Simulation summary

ScCl3 (R-3), sheet, 3 layers
functional: vdW-DF-C09
hole mass (harmonic mean over directions): 4.445 m_e

TlF-I (P4/nmm), sheet, 2 layers
functional: DFT-PBE
hole mass (harmonic mean over directions): 1.180 m_e

spinel ZnIn2O4 (Fd-3m)
functional: DFT-PBEsol
remark: doubtful: two programs disagree under PBEsol
hole mass (harmonic mean over directions): 1.593 m_e

Ca6As3BrCl2 (#157)
functional: DFT (LDA)
remark: doubtful
hole mass (harmonic mean over directions): 1.001 m_e

InGa3Al2P6 (#5)
functional: r2SCAN+D3(BJ)-ATM
hole mass (harmonic mean over directions): 0.272 m_e

Sn3S2Se4 (#146), nanosheet, 2 layers
functional: PBE+D3(BJ)
hole mass (harmonic mean over directions): 0.419 m_e

Al3GaSe4, nanosheet
functional: AM05
hole mass (harmonic mean over directions): 2.990 m_e

GeSn2N4 (#122)
functional: DFT-PBEsol
remark: doubtful
hole mass (harmonic mean over directions): 1.284 m_e

Zn4CdS4Se (#8)
functional: DFT-PBE
hole mass (harmonic mean over directions): 0.359 m_e
energy of mixing from Cd5S4Se and Zn5S4Se in the Imm2 structure: 7.935 meV/atom

AgBiMo2O8 (#82)
functional: DFT-PBEsol
remark: doubtful
hole mass (harmonic mean over directions): 4.708 m_e

LiFeF4 (#65)
functional: DFT-PBEsol
remark: not the ground state; doubtful
hole mass (harmonic mean over directions): 2.505 m_e

Sn5ZnO6 (#6)
functional: DFT-r2SCAN
hole mass (harmonic mean over directions): 0.766 m_e

WMoO6 (#31)
functional: r2SCAN+rVV10
hole mass (harmonic mean over directions): 1.728 m_e
shear modulus (Hill average): 54.87 GPa
Young's modulus (Hill average): 130.3 GPa

Al7GaTe3Se3S2 (Pm)
functional: r2SCAN+D3(BJ)
hole mass (harmonic mean over directions): 0.345 m_e
energy of mixing from Ga8Te3Se3S2 and Al8Te3Se3S2 in the Pm structure: -6.900 meV/atom

SrMgHfTiO6 (#47)
functional: RPBE
remark: doubtful
hole mass (harmonic mean over directions): 1.508 m_e

HfZrTiGeO8 (#47)
functional: mBJ
hole mass (harmonic mean over directions): 2.160 m_e

Li7AgAuN3 (#160)
functional: DFT-r2SCAN
hole mass (harmonic mean over directions): 1.546 m_e

SnZnSe2 (#160)
functional: PBE+D3(BJ)
hole mass (harmonic mean over directions): 0.270 m_e

antimonselite (antimony selenide)
functional: r2SCAN+D3(BJ)
hole mass (harmonic mean over directions): 0.444 m_e

AgCu3O2 (#166)
functional: DFT (LDA)
hole mass (harmonic mean over directions): 0.548 m_e

HfGeO4 (hafnium germanate) (#65)
functional: vdW-DF2
hole mass (harmonic mean over directions): 1.714 m_e

Ga3Al2As4P (#8)
functional: DFT (LDA)
hole mass (harmonic mean over directions): 0.172 m_e
energy of mixing from Ga3Al2P5 and Ga3Al2As5 in the Cm structure: 4.867 meV/atom

Pb2SnSTe2 (#8)
functional: DFT-PBE
hole mass (harmonic mean over directions): 0.167 m_e

ZrTiSi2O8 (#6)
functional: DFT-PBEsol
remark: doubtful
hole mass (harmonic mean over directions): 2.059 m_e